Calculated properties

Task: estimate the PBEsol+U result for Na4NpO5 in I4/m (remark: doubtful).
Answer: computed maximum bandgap in the neighbourhood of the Fermi energy 2.685 eV

Q: What does HSE06 give for gallium at the indium position in a sheet of InSiTe₃ (1 in 6)?
A: The computed maximum bandgap in the neighbourhood of the Fermi energy is 1.327 eV and the computed energy of the lowest unoccupied state relative to the highest occupied state is 1.327 eV.

Task: estimate the HISS result for ordered Hf₀.₅Zr₀.₅SnSe₄ in P3m1, no. 156.
Answer: computed maximum bandgap in the neighbourhood of the Fermi energy 1.393 eV and computed energy of the lowest unoccupied state relative to the highest occupied state 1.393 eV

Q: What does HSE06 give for sulfur at the selenium position in Al₂GeSe in I4̄2d, no. 122 (1 in 10)?
A: The computed maximum bandgap in the neighbourhood of the Fermi energy is 1.810 eV and the computed energy of the lowest unoccupied state relative to the highest occupied state is 1.810 eV.

Task: estimate the HSE06 result for Ga substituting for Ge in Zn2SnGeN4 in I-4 (1 in 5).
Answer: computed maximum bandgap in the neighbourhood of the Fermi energy 1.903 eV and computed energy of the lowest unoccupied state relative to the highest occupied state 0.000 eV

Q: What does HSE06 give for sodium at the magnesium position (site 1 of 3) in ordered Mg₀.₇₅Zn₀.₂₅O in Cm, no. 8 (1 in 12)?
A: The computed maximum bandgap in the neighbourhood of the Fermi energy is 3.402 eV, the computed energy of the lowest unoccupied state relative to the highest occupied state is 0.233 eV, the total spin magnetic moment of the cell is 1 Bohr magnetons and the largest local magnetic moment (spin contribution) is 0.375 Bohr magnetons.

Q: What does r²SCAN+rVV10 give for manganese at the zinc position (6-fold site) in Mo₃O₈Zn₂ in P6₃mc, no. 186 (1 in 4) (remark: doubtful: this method may have relaxed the cell to another structure than the given one)?
A: The computed maximum bandgap in the neighbourhood of the Fermi energy is 0.571 eV and the computed energy of the lowest unoccupied state relative to the highest occupied state is 0.571 eV.
Experiment gives undoped Mo3O8Zn2 (P63mc) a band gap of 1.9 eV.

Q: What does PBEsol give for a neutral lithium interstitial defect in C₂SiTi in P4̄m2, no. 115 (32-atom cell)?
A: The computed maximum bandgap in the neighbourhood of the Fermi energy is 0.512 eV and the computed energy of the lowest unoccupied state relative to the highest occupied state is 0.000 eV.